| crystal | symmetry | system | functional | result |
|---|---|---|---|---|
| Hf2Ti5IrSi8 | Pm | +3.6% biaxial strain in the (010) plane | LDA | density of states within about 0.4 eV of the Fermi level 0.537 states/eV per atom |
| PtNi3Ge2Si2 | Pm, no. 6 | - | GGA-PBEsol | density of states within about 0.2 eV of the Fermi level 0.307 states/eV per atom |